First-principles data

amorphous HfO2 with 6.7 OH per nm², etch step HF(g) → F (on 1 Hf) + H (on 1 O) (HF splitting its H-F bond, starting over Hf and O), 1.19 nm² cell by r2SCAN+rVV10 (remark: one patch of a glass that a learned potential made) → zero-point energy correction to the activation barrier, relative to the adsorbed state -0.02 eV, ZPE(TS) − ZPE(separated reactants) 0.04 eV, zero-point correction to the adsorption energy before reaction 0.07 eV, ZPE correction to the reaction energy (separated reactants → product) 0.10 eV
amorphous InGaZnO4 (cooled at 3 K/ps), O atom (neighbours Ga at 1.90 Å (which has 4 O), Zn at 1.95 Å (4 O), In at 2.18 Å (5 O), In at 2.36 Å (6 O); 2.63 Å from the defect) at an O vacancy (charge 0; the missing O was bonded to 1 In, 1 Ga and 2 Zn; nearest metals Ga at 1.5 Å, Zn at 1.5 Å, In at 2.2 Å, Zn at 2.5 Å and Zn at 3.6 Å) by LAK ΔSCF on r2SCAN geometries (remark: not checked against measurements; a learned potential made the glass) → O 1s core-level binding energy shift relative to the O average in the defect-free film 0.39 eV
SiO adsorbed on Si-terminated MnP-type RhSi(011) (axes b < a < c) by rev-vdW-DF2 → minimum adsorbate–surface O–Si distance 1.72 Å, minimum adsorbate–surface Si–Rh distance 2.38 Å, shortest Si(adsorbate)–Si(surface) bond length 2.63 Å, O–Si bond length in the adsorbate 1.68 Å
4H-silicon carbide, Cl on the C site, h configuration on the C sublattice, M(q = +1) = 0 μ_B, M(q = 0) = 1 μ_B by r2SCAN meta-GGA (remark: the spin is unsure) → total mass-weighted distortion ΔQ (+1/0) 1.49 amu^½ Å, peak atomic displacement for the +1/0 charge-state pair 0.26 Å
α-quartz SiO2 (P3221), P on O's site, charge +1, spin 1, about C1 symmetry, nucleus: P with 2 Si at 2.21 to 2.23 Å, part of the defect and with the most spin by r2SCAN on HSE06 geometries (remark: the ground state is unsure) → site spin magnetisation (Voronoi-cell integration) 1.530 electrons
the gas-phase dissociation GaCl3(PMe3)⁺ → GaCl3 + PMe3⁺ by ωB97M-V//ωB97X-D3(BJ) (remark: not checked against measurements) → reaction energy for dissociation at 0 K 0.20 eV
amorphous Si4O5N2, one CH4 molecule, at one cell's lowest site, centred 3.24 Å from the nearest atom of the undisturbed glass, closest contact H to O 2.46 Å, at rest by r2SCAN+rVV10 (remark: a learned potential made the glass) → net charge of the molecule from Bader analysis -0.01 e, largest bond distance within the molecule 1.092 Å, max. atomic displ. (host atoms) 0.05 Å, distortion energy of the glass matrix 0.01 eV
amorphous form of Ga₂O₃, Ga atom (with a share of the trapped electrons; neighbours O at 1.86, 1.88 and 1.92 Å; nearest metal Ga at 2.41 Å; 4.73 Å from the defect) at interstitial H (charge -1; as a hydroxyl; nearest metals Ga at 2.4 Å, Ga at 2.5 Å, Ga at 2.5 Å, Ga at 2.6 Å and Ga at 2.9 Å) by r2SCAN meta-GGA (remark: a learned potential made the glass; metals trap two of the electrons, and in HSE06 such forms are almost never as stable as charge +1) → excess s-electron population in the atomic sphere over that of the same atom in the absence of the defect 0.09